Calculated properties

* Mg impurity at the fcc Ir Σ9 (114)[11̄0] symmetric tilt GB, substitutional at Ir site, 3.19 solute atoms/nm²: LAK + Landauer transport (remark: the same calculation in r2SCAN missed its lab check on pure metals' clean boundaries; a lower structure may exist; may not be converged) solute-induced increase in specific grain boundary resistance 0.336 fΩ m², specific resistance 0.906 fΩ m², mean reflection coefficient for electrons 64.7 %, Landauer conductance per unit cross-sectional area 0.7138 ×10¹⁵ S/m²